compound, space group, method, harmonic mean of the directional hole effective masses [m_0], modulus of rigidity (Hill average) [GPa], E_VRH [GPa], formation energy referenced to the R-3m phases of MgHfN2 and MgZrN2 [meV/atom], ν_H, isotropic aggregate V_P [km s⁻¹]
Mg3HfZr2N6, C2/m, DFT (r2SCAN), 0.498, 138.4, 335.8, 1.243, 0.213, 7.748